Computed values

PBEsol gives a neutral missing P atom (VP) (site 2 of 2) in AsIn₂P [Cc] (pure-element reservoirs, 32-atom supercell) a ΔEf of 2.39 eV.

vdW-DF-C09 gives a neutral Sn vacancy (site 3 of 4) in CdSn7O8 [Pmm2] (32-atom cell, from the pure elements) (remark: doubtful: it includes the strain energy of another functional's geometry) a ΔEf of 2.96 eV.